With PBEsol on HSE06 geometries, we obtain for a vacancy–tungsten defect pair (VO–WHf) in monoclinic hafnium oxide [P21/c] (charge 0, spin 1, on the O site with 4 Hf at a mean 2.20 Å, about C1 symmetry, nucleus: Hf with 6 O at 2.06 to 2.19 Å, 3.32 Å from the atom with the most spin) (remark: hardly checked against measurements for such a metal; the isotropic part lacks core polarization) an isotropic ¹⁷⁷Hf hyperfine coupling a of -11.0 MHz and an axial ¹⁷⁷Hf hyperfine coupling b (A∥ = a + 2b) of -0.84 MHz.